crystal & symmetry & system & functional & result \\
\hline
GeTiSe$_3$ & R$\bar{3}$, #148 & 2D slab, 1 layer & r2SCAN+rVV10 & near-Fermi-level density of states (DOS, window half-width ≈ 0.2 eV) 0.535 states/eV per atom; spin polarization near the Fermi level 68.02 %; largest on-site spin moment 0.278 μB \\
TiGeO$_4$ & Cm, #8 & $\mathrm{Ti_{i}}^{0}$, 36-atom cell & PBEsol & calculated largest energy gap near the Fermi level 1.667 eV; calculated energy gap between occupied and unoccupied states 0.252 eV \\